{"formula": "Cu2 S2 Sr1", "sg": "I4/mmm", "case": "As replacing S (AsS), 1/10 substitution", "xc": "r2SCAN meta-GGA", "substitution energy [eV]": 1.83}
{"formula": "SnSi3Ge4", "sg": "P-43m", "case": "Al substituting for Sn, 1 in 4", "xc": "SevenNet-l3i5 (machine-learned potential)", "substitution energy [eV]": -0.13}